Formula, Space group, Case, Theory, Remark, Formation energy [eV/atom]
Nb8 Ni3 Pt1, C2/m, -, MACE-MPA-0 (machine-learned potential), -, -0.16
Au1 Co1 Sn2, P-3m1, -, rSCAN, doubtful: it includes the strain energy of another functional's geometry, -0.03
Br1 Ni1 Te1, R3m, -, HSE06, doubtful: it includes the strain energy of another functional's geometry, -0.26
Ag2Pt2Ga, Immm, -, r²SCAN, -, -0.24
Ga4SSe5, C2/m, -, PET-OMAD-S (machine-learned potential), -, -0.39
Ba1 Ga2 Ge1 Zn1, C2, -, OFR2, doubtful: it includes the strain energy of another functional's geometry, -0.42
La3 Pb1 Te4, Cmmm, -, HSE06, doubtful: it includes the strain energy of another functional's geometry, -1.41
BaIrRhO6, P312, -, vdW-DF-C09, doubtful: it includes the strain energy of another functional's geometry, -1.51
Hf3Zr3Ge2Si, P-62m, -, r²SCAN, -, -0.70
Pt7 Y1, Fm-3m, -, PBEsol, -, -0.47
NbSn, R-3m, -, PBEsol, -, 0.04
Al2 As2 Ga2 In1 N3, Cm, -, r²SCAN, -, -0.53
PdAu2Al4, R-3m, -, PBEsol, -, -0.45
Ca1 O1 Rh1, P4₂/mmc, -, PBEsol, -, -1.31
Ag1 Fe2 Ga1 Te4, P1, -, PET-OMat-S (machine-learned potential), not the ground state, 0.01
Ag1 Al1 Mo3 Ru3, Pmm2, -, PBEsol, -, 0.17
ZrPt2S4Te2, C2/m, -, r²SCAN, -, -0.66
Au2AgSn4, R-3m, -, r²SCAN, -, -0.04
As1 C4 P3 Ti2 V6, Cm, -, HSE06, doubtful: it includes the strain energy of another functional's geometry, -0.89
Ca2ScAsO6, Fm-3m, -, r²SCAN, -, -2.86
Au4 Hf1 Mg3, P4/mmm, -, LDA, -, -0.61
Bi4 S1 Se4 Te1, C2/m, -, rev-vdW-DF2, -, -0.35
As1 Ca2 Cs2 Sb1, P4mm, -, HSE06, doubtful: it includes the strain energy of another functional's geometry, -0.93
B3 V1, R-3m, -, HSE06, doubtful: it includes the strain energy of another functional's geometry, -0.56
Ge2 Hf1 Ta1 Zr2, P4mm, -, r²SCAN, -, -0.44
Au1 Co1 La2 Mg1, P4/mmm, -, HSE06, doubtful: it includes the strain energy of another functional's geometry, -0.18
Sb2 Sc3 Te1, P-3m1, -, TPSS, doubtful: it includes the strain energy of another functional's geometry, -1.09
C1 O2, Pnma, starting from the orthorhombic Pnma phase, SevenNet-l3i5+D3(BJ) (machine-learned potential), doubtful: it relaxed to a cell whose proportions differ from the given one's by over 8%, -1.32
Ge8 Si3 Sn1, P3m1, -, PBEsol, -, 0.06
Nb2MoIr, Fm-3m, -, HSE06, -, -0.40
Ag1 Al1 Hf1 Pd1, P-42m, -, HSE06, doubtful: it includes the strain energy of another functional's geometry, -0.53
Cr1 Mo2 N4 Ru1, P3m1, "ordering with P3m1 symmetry, 4% of pairs unlike", PET-OMat-S (machine-learned potential), -, -0.24